Computed values

When Mo2CrCN2 [P-6m2, No. 187] is calculated with HSE06, the DOS near EF (about ±0.4 eV) is 0.466 states/eV per atom.
We ran HISS on L12 PtFe3 and found that its DOS near EF (about ±0.4 eV) is 0.624 states/eV per atom, its spin polarization near EF is -72.91 % and its maximum local spin moment is 3.329 μB. When it is measured, the ordered moment is 2.7 μB (Cu3Au type, for Fe, 4.2 K, atomically ordered).
We ran r2SCAN on a P_B center in AlB2-type TaB2 [P6/mmm, No. 191] (1 in 16) and found that its DOS near EF (about ±0.4 eV) is 0.328 states/eV per atom.
We ran MS-PBEl on RuTiSr2O6 [Fm-3m, No. 225] and found that its DOS near EF (about ±0.4 eV) is 0.226 states/eV per atom, its spin polarization near EF is -87.15 % and its maximum local spin moment is 1.404 μB.